crystal  symmetry  system  functional  remark  result
SnGeO4  Cmmm, No. 65  [010] axis strained by +1.5%, remaining dimensions unchanged  HSE06@PBE  -  theoretical band gap 2.23 eV
MgZnO2  R-3m, No. 166  under uniaxial strain of -2.25% in the [0001] direction  PBE+U+D3(BJ)-ATM  without LO-TO splitting  highest zone-center phonon 546 cm-1
GeSc2Te4  I-4m2, No. 119  -  PBEsol  -  shear modulus (Hill average) 33.09 GPa; Young's modulus (Hill average) 82.09 GPa; elastic constant C11 135.2 GPa; elastic constant C12 14.58 GPa; elastic constant C13 13.32 GPa; elastic constant C33 121.7 GPa
NbAlN  P31m, No. 157  -  PBE  -  density 5.956 g/cm³; mean distance to the nearest neighbour 2.067 Å; lattice constant a 5.199 Å; lattice constant c 4.783 Å; mean distance from the Nb site to its 3 nearest neighbours 2.202 Å